* hexagonal Al₅Zn (P6₃/mmc, no. 194): r2SCAN localised surface plasmon Q factor (−ε1/ε2) for 633 nm light 2.52, spectral reflectance at 633 nm 91 %, ΔR between polarizations at 633 nm 2 points, mean interband contribution to Im ε between 800 and 2500 nm 145.7, average C_abs/V of a small sphere in water (λ = 700–1350 nm) 0.6 μm² per μm³, average C_abs/V of a small sphere in water (λ = 400–700 nm) 2.6 μm² per μm³